First-principles data

With r2SCAN+rVV10, we obtain for LiTl2GaI4 in P2/m a computed electronic band gap of 1.63 eV.
With DFT-r2SCAN, we obtain for FeCoPt in P63/mmc a density of electronic states at εF of 0.25 per eV per atom.
Calculations on Al2 Pd8 Se1 in C2/m, No. 12 with DFT-r2SCAN yield an ε2^inter(0.5 eV) of 69, an ε2^inter(0.75 eV) of 42, an ε2^inter(1 eV) of 30, an ε2^inter(1.25 eV) of 23, an ε2^inter(1.5 eV) of 22 and an ε2^inter(2 eV) of 18.
Calculations on Hf9 Se1 W4 in P63/mmc, No. 194 with DFT-r2SCAN yield a density of electronic states at εF of 0.73 per eV per atom.
With DFT-r2SCAN, we obtain for Cu5 Mg2 Zn1 in P4/mmm, No. 123 (remark: metallic, and in good metals electrons carry most of the heat) a B/G ratio of 3.12, a longitudinal wave speed cL of 4.75 km/s, a shear wave velocity of 2.25 km/s, an average acoustic velocity of 2.53 km/s, a Debye characteristic temperature of 318 K and a minimum lattice thermal conductivity of 0.92 W/(m·K).
Calculations on Bi1 Ge1 O6 Sb1 in P312, No. 149 with DFT-r2SCAN yield an E(VB) − E(VB−1) of 1.25 eV.
With r2SCAN+rVV10, we obtain for Ag2 Cd1 Si1 Te4 in I-42m, No. 121 a me* of 0.11 mₑ.
Calculations on Mg1 O6 Ti2 Zn1 in C2/c, No. 15 with DFT-r2SCAN yield a rate of change of the band gap with pressure of -12.0 meV/GPa, a computed bandgap volume deformation potential αV of 1.31 eV, a computed rate of change of the minimum vertical gap with the natural logarithm of volume of 0.93 eV and a bulk modulus of 109 GPa.
With r2SCAN+rVV10, we obtain for Br5 K2 Mg1 Rb1 in Immm, No. 71 a ΔHf of -1.88 eV/atom.
With r2SCAN+rVV10 shifted to the HSE06 gap, we obtain for C8H18F6O6P2S2 in R-3m a refractive index extrapolated to infinite wavelength of 1.57, an electronic dielectric constant of 2.46, a 589 nm refractive index of 1.58, a long-wavelength birefringence of 0.016, a birefringence at a wavelength of 589 nm of 0.015 and a Vd of 68.
Calculations on K1 Mo2 S4 in P2, No. 3 with DFT-r2SCAN yield a per-atom electron population of the occupied K(3p) states of 6.0, a normalized first moment of the occupied K 3p projected density of states about the VBM of -14.39 eV, a per-atom electron population of the occupied Mo(4d) states of 5.0, a normalized first moment of the occupied Mo 4d projected density of states about the VBM of -3.15 eV, a per-atom electron population of the occupied S(3p) states of 4.5 and a normalized first moment of the occupied S 3p projected density of states about the VBM of -3.47 eV.
Calculations on FeSn2 in I4/mcm with DFT-r2SCAN yield an average Fe Bader charge of -0.04 e and an average Sn Bader charge of 0.02 e.
With r2SCAN+rVV10, we obtain for C19H21NO3 in P1, No. 1 a computed Eg^dir of 4.19 eV.
With r2SCAN+rVV10, we obtain for Br6 Ca3 Cl2 Mg1 in C2/m, No. 12 a per-atom electron population of the occupied Br(4p) states of 5.7, a normalized first moment of the occupied Br 4p projected density of states about the VBM of -1.34 eV, a per-atom electron population of the occupied Cl(3p) states of 5.8 and a normalized first moment of the occupied Cl 3p projected density of states about the VBM of -1.93 eV.
Calculations on As1 Ba2 Cu2 P1 in P-6m2, No. 187 with DFT-r2SCAN yield an αs (opaque sample) of 64 %, a daylight transmission at 10 nm thickness of 33 %, a width of the energy range where the principal components of Re ε differ in sign of 0.00 eV and an average interband contribution to Im(ε) in the 800–2500 nm range of 1.3.
With GW (G0W0 from r2SCAN), we obtain for Ca3 Ga2 P4 in C2/c, No. 15 a computed Eg^dir of 2.12 eV, a quasiparticle weight at the valence band maximum of 0.76, a quasiparticle renormalization factor Z at the CBM of 0.78, a computed Eg (with SOC) of 2.01 eV and a computed smallest direct gap including spin–orbit coupling (SOC) of 2.11 eV.
With r2SCAN+U+rVV10, we obtain for Ca1 Cl6 Co1 Cs2 in Fm-3m, No. 225 a ΔHf of -2.11 eV/atom.
Calculations on GdCu3Fe4O12 in Im-3 with r2SCAN+U yield an E above hull of 35 meV per atom and a ρ_calc of 6.30 g/cc.
With DFT-r2SCAN, we obtain for Fe2 Ni2 Pd1 Pt2 in C2/m, No. 12 a stiffness matrix element C46 of 11.6 GPa.
With DFT-r2SCAN, we obtain for Pd6 Rh1 Ta1 in I4/mmm, No. 139 a computed Eg (with SOC) of 0.00 eV.
Calculations on Hf1 Si4 Zr5 in P4/m, No. 83 with DFT-r2SCAN yield an average interband contribution to Im(ε) in the 800–2500 nm range of 29.
Calculations on Na3 P4 in R-3c, No. 167 with DFT-r2SCAN yield an electron effective mass in the ab plane of 1.5 mₑ and an effective electron mass in the c direction of 0.68 mₑ.
Calculations on Y4RuZn3 in Pmmm with DFT-r2SCAN yield a lightness (L*) of 76, a redness (a*) of -2, a CIE 1976 b* coordinate of 1 and a metric chroma C*ab of 3.
Calculations on Ag5 Au1 in Cmmm, No. 65 with DFT-r2SCAN yield a plasma energy ħω_p of 8.29 eV, an RMS Fermi velocity of 13.6 ×10⁵ m/s, a ρ0λ product of 10.2 ×10⁻¹⁶ Ω m², a lowest free-carrier plasma energy of 7.99 eV, a maximum plasma frequency of 8.58 eV and a resistivity × MFP along the best axis of 9.79 ×10⁻¹⁶ Ω m².
With DFT-r2SCAN, we obtain for RhIrZnAl in F-43m a bulk modulus B of 226 GPa.
Calculations on C10H14CoN8O2 in P-1, No. 2 with r2SCAN+rVV10 yield an AFM–PM transition temperature TN of 1.2 K, a mean-field transition temperature TMF of 5.6 K, a Curie–Weiss temperature of -5.5 K, a magnon band width of 0.96 meV, a max. magnon speed of 1.0 km/s and a smallest spin wave velocity of 0.09 km/s.
Calculations on CuPdSe3 in P21/m with DFT-r2SCAN yield an ε2^inter(3 eV) of 7.6 and an ε2^inter(5 eV) of 4.5.
Calculations on LaMg3Pt2 in Immm with DFT-r2SCAN yield a ΔHf of -0.78 eV/atom.
Calculations on Am1 B4 Fe3 O12 in C2, No. 5 with r2SCAN+U yield an E above hull of 15 meV per atom, a ρ_calc of 5.28 g/cc and a formation energy with SOC of -2.424 eV/atom.
With DFT-r2SCAN, we obtain for Al1 Co2 Fe2 Ga1 Ti2 in P-4m2, No. 115 a computed Eg^dir of 0.26 eV.
Calculations on C4H9Cl2N3Pt in C2/c with r2SCAN+rVV10 yield a per-atom electron population of the occupied Pt(5d) states of 8.5, a normalized first moment of the occupied Pt 5d projected density of states about the VBM of -1.81 eV, a per-atom electron population of the occupied C(2p) states of 2.6, a normalized first moment of the occupied C 2p projected density of states about the VBM of -5.81 eV, a per-atom electron population of the occupied N(2p) states of 3.9 and a normalized first moment of the occupied N 2p projected density of states about the VBM of -6.19 eV.
With DFT-r2SCAN, we obtain for O9 Ra1 Si4 in P-6c2, No. 188 a me* of 0.50 mₑ.